Simulation summary

tetragonal ScPd5Si (P4/mmm) by r2SCAN -> N(E) within ~0.2 eV of E_F 0.166 states/eV per atom